Simulation summary

r2SCAN+rVV10 run on bare anatase TiO2 (101) slab, ligand transfer O* + NbF5 → O-NbF4* + F*, which hands F to a top Ti atom (originally bonded to 5 O), 1.55 nm² surface cell finished: TS Bader partial charge on the reacting Ti atom = 2.39 e, TS Bader partial charge on the reacting O atom = -1.16 e, TS Bader partial charge on the reacting Nb atom = 3.03 e, TS Bader partial charge on the reacting F atom = -0.69 e
r2SCAN+rVV10 run on clean (100) surface of TiN, reaction MoO2Br2 → MoO2Br* + Br* at a full inhibitor layer of bis(dimethylamino)dimethylsilane (bound by SiMe2(NMe2)2 → SiC4H12N* + C2H6N*; 1.1 per nm²), less one molecule per cell,, 1.78 nm² supercell (remark: its electronic state is in doubt) finished: partial charge of the reacting Ti atom at the transition state from Bader analysis = 1.89 e, partial charge of the reacting N atom at the transition state from Bader analysis = -1.75 e, partial charge of the reacting Mo atom at the transition state from Bader analysis = 1.67 e, partial charge of the reacting Br atom at the transition state from Bader analysis = -0.70 e